[transition-state theory on rev-vdW-DF2//r²SCAN+rVV10] NH₂-terminated α-cristobalite SiO₂(101) (4.9 NH₂/nm²), methoxo(methyl)bis(methylcyclopentadienyl)hafnium adsorbed, A = 1.63 nm² per cell (remark: not checked against measurements; the slab has a lower form; the surface is metastable, as it has a lower form): activation energy for molecular desorption from the Arrhenius equation at 250 °C = 0.70 eV, base-10 logarithm of the rate constant for desorption of the intact molecule in s⁻¹ at 150 °C = 10.2, base-10 logarithm of the rate constant for desorption of the intact molecule in s⁻¹ at 250 °C = 11.8, base-10 logarithm of the rate constant for desorption of the intact molecule in s⁻¹ at 350 °C = 12.9
[transition-state theory on HSE06-D3(BJ)//r²SCAN+rVV10] bare amorphous HfO2, Mo(CO)6 adsorbed, 1.19 nm² cell (remark: not checked against measurements; one patch of a glass that a learned potential made): activation energy for molecular desorption from the Arrhenius equation at 250 °C = 1.10 eV, base-10 logarithm of the rate constant for desorption of the intact molecule in s⁻¹ at 150 °C = 4.4, base-10 logarithm of the rate constant for desorption of the intact molecule in s⁻¹ at 250 °C = 7.0, base-10 logarithm of the rate constant for desorption of the intact molecule in s⁻¹ at 350 °C = 8.7, base-10 logarithm of the rate constant for desorption of the intact molecule in s⁻¹ at 450 °C = 9.9
[transition-state theory on rev-vdW-DF2//r²SCAN+rVV10] TiN(111), with a full layer of O in the places of the next N, and H on one O in three, carrying the product of O-H* + MoOF4 → O-MoOF3* + HF, H2 adsorbed, 0.93 nm² cell (remark: not checked against measurements): activation energy for molecular desorption from the Arrhenius equation at 250 °C = 0.01 eV, base-10 logarithm of the rate constant for desorption of the intact molecule in s⁻¹ at 150 °C = 11.9, base-10 logarithm of the rate constant for desorption of the intact molecule in s⁻¹ at 250 °C = 11.9, base-10 logarithm of the rate constant for desorption of the intact molecule in s⁻¹ at 350 °C = 11.9, base-10 logarithm of the rate constant for desorption of the intact molecule in s⁻¹ at 450 °C = 11.9
[transition-state theory on optB88-vdW//r²SCAN+rVV10] bare Ru(0001) surface, bis(ethylcyclopentadienyl)ruthenium adsorbed on a full inhibitor layer of chlorotrimethylsilane (bound by SiMe3Cl → SiC3H8Cl* + ½ H2; 2.5 per nm²), less one molecule per cell,, A = 1.57 nm² per cell (remark: not checked against measurements; a better pose may have been missed; the inhibitors move aside, over an unknown barrier; with estimated vibrations): activation energy for molecular desorption from the Arrhenius equation at 250 °C = 0.91 eV, base-10 logarithm of the rate constant for desorption of the intact molecule in s⁻¹ at 150 °C = 7.7, base-10 logarithm of the rate constant for desorption of the intact molecule in s⁻¹ at 250 °C = 9.8, base-10 logarithm of the rate constant for desorption of the intact molecule in s⁻¹ at 350 °C = 11.1
[transition-state theory on r²SCAN+rVV10] bare W(110) surface, triethylaluminium adsorbed on a full inhibitor layer of aniline (bound by aniline → C6H6N* + ½ H2; 2.7 per nm²), less one molecule per cell,, A = 1.48 nm² per cell (remark: not checked against measurements; with estimated vibrations): activation energy for molecular desorption from the Arrhenius equation at 250 °C = 2.15 eV, log₁₀ of the Arrhenius prefactor for desorption of the intact molecule, in s⁻¹, at 250 °C = 20.4, base-10 logarithm of the rate constant for desorption of the intact molecule in s⁻¹ at 150 °C = -5.2, base-10 logarithm of the rate constant for desorption of the intact molecule in s⁻¹ at 250 °C = -0.3, base-10 logarithm of the rate constant for desorption of the intact molecule in s⁻¹ at 350 °C = 3.1
[transition-state theory on r²SCAN+rVV10] (NH₂ + H)/Si(100)-(2×1) (1 NH₂ and 1 H per dimer, all NH₂ on the same side of the row), MoO2Cl2 adsorbed, A = 1.18 nm² per cell (remark: not checked against measurements): activation energy for molecular desorption from the Arrhenius equation at 250 °C = 1.09 eV, log₁₀ of the Arrhenius prefactor for desorption of the intact molecule, in s⁻¹, at 250 °C = 18.9, base-10 logarithm of the rate constant for desorption of the intact molecule in s⁻¹ at 150 °C = 5.8, base-10 logarithm of the rate constant for desorption of the intact molecule in s⁻¹ at 250 °C = 8.3, base-10 logarithm of the rate constant for desorption of the intact molecule in s⁻¹ at 350 °C = 10.0, base-10 logarithm of the rate constant for desorption of the intact molecule in s⁻¹ at 450 °C = 11.2
[transition-state theory on optB88-vdW//r²SCAN+rVV10] bare NiAl(110), MoOCl4 adsorbed, 0.92 nm² cell (remark: not checked against measurements): activation energy for molecular desorption from the Arrhenius equation at 250 °C = 2.85 eV, base-10 logarithm of the rate constant for desorption of the intact molecule in s⁻¹ at 150 °C = -16.8, base-10 logarithm of the rate constant for desorption of the intact molecule in s⁻¹ at 250 °C = -10.3, base-10 logarithm of the rate constant for desorption of the intact molecule in s⁻¹ at 350 °C = -5.9, base-10 logarithm of the rate constant for desorption of the intact molecule in s⁻¹ at 450 °C = -2.8
[transition-state theory on optB88-vdW//r²SCAN+rVV10] β-Si3N4(0001) with 6.0 OH and 6.0 NH per nm², bis(ethylbenzene)molybdenum adsorbed, 1.50 nm² cell (remark: not checked against measurements; the slab has a lower form): activation energy for molecular desorption from the Arrhenius equation at 250 °C = 0.98 eV, base-10 logarithm of the rate constant for desorption of the intact molecule in s⁻¹ at 150 °C = 6.5, base-10 logarithm of the rate constant for desorption of the intact molecule in s⁻¹ at 250 °C = 8.8, base-10 logarithm of the rate constant for desorption of the intact molecule in s⁻¹ at 350 °C = 10.3, base-10 logarithm of the rate constant for desorption of the intact molecule in s⁻¹ at 450 °C = 11.3